α-quartz silicon dioxide in P3$_{2}$21, no. 154, carbon–fluorine complex (C$_{\mathrm{O}}$–F$_{\mathrm{O}}$), spin-polarized, total moment 0 μB at charge state +1 and 1 μB at charge state 0
functional: HISS
remark: such values missed their lab check
classical (Franck-Condon) emission energy for radiative electron capture at charge +1: 5.57 eV
vertical photoionization energy for electron emission from charge state 0: 8.14 eV
vertical photoluminescence energy for hole capture at charge 0: 0.84 eV
vertical valence-band-to-defect transition energy, initial charge +1: 3.41 eV

monoclinic hafnia, tungsten–hydrogen complex (W$_{\mathrm{Hf}}$–H$_{\mathrm{i}}$), spin-polarized, total moment 0 μB at charge state +3 and 1 μB at charge state +2
functional: HSE06
remark: the pair isn't bound at some charges; the host also self-traps holes; such energies were too low in their lab check
vertical photoluminescence energy for hole capture at charge +2: 1.72 eV
vertical valence-band-to-defect transition energy, initial charge +3: 3.56 eV

3C-gallium(III) phosphide, hafnium-for-gallium substitution, spin-polarized, total moment 0 μB at charge state +1 and 1 μB at charge state 0
functional: DD-r2SCAN
remark: such values missed their lab check
classical (Franck-Condon) emission energy for radiative electron capture at charge +1: 0.71 eV
vertical photoionization energy for electron emission from charge state 0: 0.89 eV
vertical photoluminescence energy for hole capture at charge 0: 1.46 eV
vertical valence-band-to-defect transition energy, initial charge +1: 1.65 eV

wurtzite GaN in P63mc, Li on Ga's site next to Mg on Ga's site, net spin 1 μB at charge -2 and 0 μB at charge -3
functional: DD-r2SCAN
remark: the pair isn't bound at some charges; such values missed their lab check
classical (Franck-Condon) emission energy for radiative electron capture at charge -2: 0.61 eV
vertical photoionization energy for electron emission from charge state -3: 2.14 eV
vertical photoluminescence energy for hole capture at charge -3: 1.55 eV
vertical valence-band-to-defect transition energy, initial charge -2: 3.08 eV

silicon-I, substitutional oxygen dopant, spin-polarized, total moment 0 μB at charge state 0 and 1 μB at charge state -1
functional: HISS
remark: it has rearranged away from the named sites; a lower electronic state was found; such values missed their lab check
classical (Franck-Condon) emission energy for radiative electron capture at charge 0: 0.20 eV
vertical photoionization energy for electron emission from charge state -1: 0.56 eV
vertical photoluminescence energy for hole capture at charge -1: 0.87 eV
vertical valence-band-to-defect transition energy, initial charge 0: 1.22 eV

rutile (titania), nickel-for-titanium substitution, spin-polarized, total moment 1 μB at charge state +1 and 0 μB at charge state 0
functional: HSE06
remark: one charge is never the lowest (negative U); the spin is unsure; the same atoms are lower as another defect; depends on the cell's size; such energies were too low in their lab check
classical (Franck-Condon) emission energy for radiative electron capture at charge +1: 1.96 eV

IGZO in P2/m, no. 10, silicon–vacancy complex (Si$_{\mathrm{Ga}}$–V$_{\mathrm{In}}$), ordered cation sublattice, on the In site of 6 O neighbours (2.19 Å mean bond length), net spin 1 μB at +1, 2 μB at 0, in metastable states at +1 and 0
functional: HISS
remark: the same atoms are lower as another defect; may be a broken-symmetry spin state; one charge is never the lowest (negative U); such values missed their lab check
classical (Franck-Condon) emission energy for radiative electron capture at charge +1: 2.43 eV
vertical valence-band-to-defect transition energy, initial charge +1: 1.61 eV

zinc-blende GaAs in F-43m, Cu on Ga's site next to interstitial H, net spin 1 μB at charge 0 and 0 μB at charge -1
functional: HISS
remark: such values missed their lab check
classical (Franck-Condon) emission energy for radiative electron capture at charge 0: 1.37 eV
vertical valence-band-to-defect transition energy, initial charge 0: 0.35 eV

monoclinic zirconium dioxide, nickel-for-zirconium substitution, spin-polarized, total moment 2 μB at charge state 0 and 1 μB at charge state -1
functional: HSE06
remark: the same atoms are lower as another defect; such energies were too low in their lab check
classical (Franck-Condon) emission energy for radiative electron capture at charge 0: 2.90 eV

β-Si3N4 in P63/m, Si on N's site next to interstitial H, on the N site with 3 Si neighbours at a mean 1.74 Å, net spin 1 μB at charge -1 and 0 μB at charge -2, in a metastable form at charge -2
functional: HSE06
remark: one charge is never the lowest (negative U); the pair isn't bound at some charges; such energies were too low in their lab check
classical (Franck-Condon) emission energy for radiative electron capture at charge -1: 0.32 eV
vertical photoionization energy for electron emission from charge state -2: 2.50 eV
vertical photoluminescence energy for hole capture at charge -2: 3.27 eV
vertical valence-band-to-defect transition energy, initial charge -1: 5.45 eV

wurtzite aluminum nitride, osmium-for-aluminum substitution, spin-polarized, total moment 0 μB at charge state +1 and 1 μB at charge state 0
functional: r2SCAN
remark: such energies were too low in their lab check
classical (Franck-Condon) emission energy for radiative electron capture at charge +1: 1.49 eV
vertical photoionization energy for electron emission from charge state 0: 2.97 eV
vertical photoluminescence energy for hole capture at charge 0: 1.94 eV
vertical valence-band-to-defect transition energy, initial charge +1: 3.42 eV

sapphire (aluminum oxide), carbon–vacancy complex (C$_{\mathrm{Al}}$–V$_{\mathrm{O}}$), spin-polarized, total moment 1 μB at charge state +2 and 0 μB at charge state +1
functional: HSE06
remark: one charge is never the lowest (negative U); a lower electronic state was found; such energies were too low in their lab check
classical (Franck-Condon) emission energy for radiative electron capture at charge +2: 2.16 eV
vertical photoionization energy for electron emission from charge state +1: 7.86 eV
vertical photoluminescence energy for hole capture at charge +1: 0.25 eV
vertical valence-band-to-defect transition energy, initial charge +2: 5.95 eV

4H-silicon carbide in P6$_{3}$mc, no. 186, sulfur–vacancy complex (S$_{\mathrm{C}}$–V$_{\mathrm{Si}}$), hk pair with h on the C sublattice and k on the Si sublattice, net magnetic moment 1 μB when the charge is -1 and 0 μB when it is -2
functional: HISS
remark: such values missed their lab check
classical (Franck-Condon) emission energy for radiative electron capture at charge -1: 0.57 eV
vertical photoionization energy for electron emission from charge state -2: 1.51 eV
vertical photoluminescence energy for hole capture at charge -2: 2.17 eV
vertical valence-band-to-defect transition energy, initial charge -1: 3.11 eV